Calculated properties

Compound; Symmetry; Case; Method; Remark; Result; experiment
lead oxide Pb₂O₃; P2₁/c, monoclinic; uniaxial [100] strain of +3%, laterally clamped; SevenNet-l3i5 (machine-learned potential); -; "total energy per atom referenced to zero strain 5.027 meV per atom; uniaxial stress σ (positive in tension) 3.183 GPa"; -
Mg2Cd3Te5; I-4m2; +1.6% uniaxial strain along [100]; PET-OMat-S (machine-learned potential); -; "total energy per atom referenced to zero strain 1.063 meV per atom; uniaxial stress σ (positive in tension) 0.593 GPa"; -
sodium rhodium telluride NaRhTe₂; R-3m, rhombohedral; -; WC; doubtful: it includes the strain energy of another functional's geometry; enthalpy of formation -0.6 eV per atom; -
cadmium lead antimonide CdPbSb₂; I-42d, tetragonal; cell parameters taken from CdSnSb₂; LDA; -; theoretical energy band gap 0.0 eV; -
manganese indium germanide Mn₂InGe; P4/mmm, tetragonal; -; PBEsol; -; "crystal density 8.721 g/cc; average nearest-neighbour interatomic distance 2.567 Å; lattice constant a 2.901 Å; unit-cell parameter c 6.728 Å; Ge-site bond length averaged over the 12 nearest neighbours 2.614 Å"; -
Sc3Co2Ga; P4/mmm; -3.6% uniaxial strain along [001], other dimensions held; HSE06; without LO-TO splitting; highest phonon wavenumber at q = 0 (without LO–TO splitting) 288 cm-1; -
TaPd₂Al intermetallic; P4/mmm, tetragonal; (001)-plane biaxial strain: +1%; PBEsol; -; "density of states N(E) averaged over approximately EF ± 0.2 eV 0.616 states/eV per atom; average electron speed at the Fermi level 5.336 10⁵ m/s; total energy per atom referenced to zero strain 1.929 meV per atom; mean biaxial stress (tension positive) 1.964 GPa"; -
radium gold indium oxide Ra₂AuInO₄; P4/mmm, tetragonal; (110)-plane biaxial strain: -0.75%; HSE06; -; lowest optical phonon frequency at Γ (imaginary shown as negative) 56.43 cm-1; -
AlAsB₂P₂; Imm2, orthorhombic; -; SevenNet-0 (machine-learned potential); -; enthalpy of formation -0.2 eV per atom; -
ordered Cs₂AgP₀.₅As₀.₅; Amm2, orthorhombic; -; rev-vdW-DF2; -; volume 36 Å3/atom; -
S₂Sb₃ScSe₂Te₂; Cm, monoclinic; -; r2SCAN+D3(BJ)+SOC; -; electron band mass 0.22 m_0; -
FeCo₅ intermetallic; P-62m, hexagonal; -; HSE06; doubtful: the cell isn't fully relaxed; "density of states N(E) averaged over approximately EF ± 0.4 eV 0.333 states/eV per atom; spin polarization ratio near the Fermi energy -31.09 %; largest on-site spin moment 3.258 Bohr magnetons; ΔE_mix vs. P63/mmc Co and P63/mmc Fe -405.1 meV per atom"; -
potassium aluminum hydride K₂AlH₅; P4/mmm, tetragonal; -; evGW0@PBEsol; -; theoretical energy band gap 4.8 eV; -
FePt₂ intermetallic; C2/m, monoclinic; -; BEEF-vdW; -; magnetic moment 1.2 μB per atom; -
Cl₂Pb₂Te; R-3m, rhombohedral; -; LDA (VWN)+SOC; -; theoretical energy band gap 1.1 eV; -
zirconium oxide ZrO; P4/nmm, tetragonal; -; HSE06; without LO-TO splitting; highest phonon wavenumber at q = 0 (without LO–TO splitting) 498 cm-1; -
TaCuAl₂ intermetallic; P4/mmm, tetragonal; -; PBEsol; -; elastic Debye temperature θD 448.1 K; -
ordered ZrTa₀.₅Nb₂.₅Se₆; P1, triclinic; -; SCAN+rVV10; -; electron band mass 1.16 m_0; -
magnesium zinc cadmium selenide MgZn₅CdSe₇; Cm, monoclinic; -; PBEsol; -; electron band mass 0.10 m_0; -
ordered In₁.₅Al₀.₅S₃; R3, rhombohedral; -; HSE06; -; volume 21 Å3/atom; -
Pt₂S₄Se₂Sn; P3m1, trigonal; +1.5% uniaxial strain parallel to [1-100]; DD-PBE0; -; theoretical minimum direct band gap 1.304 eV; -
Pd₅AuCu₂ intermetallic; I4/mmm, tetragonal; -; HSE12s; -; theoretical energy band gap 0.0 eV; -
MgHf₂ intermetallic; C2/m, monoclinic; -; PBEsol; -; "lattice constant a 5.479 Å; lattice parameter b 3.164 Å; unit-cell parameter c 7.819 Å; crystal density 9.610 g/cc; average nearest-neighbour interatomic distance 3.048 Å; average nearest-neighbor distance around Hf (CN = 12) 3.127 Å"; -
cesium silver iodide Cs₃Ag₂I; P4/mmm, tetragonal; -; HSE06; -; theoretical energy band gap 0.5 eV; -
In4AlSb3P2; Cm; +1% biaxial strain in the (001) plane; r2SCAN+D4; -; volume 30 Å3/atom; -
ScZnIn₂ intermetallic; P4/mmm, tetragonal; -; PBEsol; -; "lowest optical phonon frequency at Γ (imaginary shown as negative) 88.79 cm-1; phonon-limited basal-plane resistivity at 300 K 10.23 μΩ-cm; phonon-limited resistivity along the c axis at 300 K 10.32 μΩ-cm; electron-phonon coupling constant λ 0.227; mean free path le of conduction electrons at 300 K 15.79 nm"; -
SbSc₄Te₄; C2/m, monoclinic; -3% uniaxial strain parallel to [001]; PET-MAD-S 1.6 (machine-learned potential); -; "total energy per atom referenced to zero strain 5.565 meV per atom; uniaxial stress σ (positive in tension) -2.109 GPa"; -
chalcopyrite CuGaSe₂; -; -; HISS; -; theoretical energy band gap 2.0 eV; band gap 1.73 eV (chalcopyrite, low temperature)
GaSSeTl; C2/m, monoclinic; -1.5% uniaxial strain parallel to [100]; rVV10; doubtful: the gap is so narrow that the bands may be crossed or inverted; theoretical energy band gap 0.1 eV; -
Al₂NP; Pmc2₁, orthorhombic; -; WC; -; enthalpy of formation -0.9 eV per atom; -
HfZrIn intermetallic; P4/nmm, tetragonal; under biaxial strain of -3.6% in the (110) plane, other dimensions fixed; PET-OMat-S (machine-learned potential); -; "total energy per atom referenced to zero strain 48.20 meV per atom; mean biaxial stress (tension positive) -10.02 GPa"; -
Zn9Li; P4/mmm; -; MACE-MPA-0 (machine-learned potential); doubtful: the cell is unstable against strain in DFT; bulk elastic modulus 55 GPa; -